{"compound": "HfZrTi2O8", "space_group": "I-4", "method": "DFT-PBEsol", "remark": "doubtful: the cell and its end members may not have kept one structure", "ΔE_mix vs. I-42m HfZr3O8 and I-42m HfTi3O8 [meV/atom]": -49.30}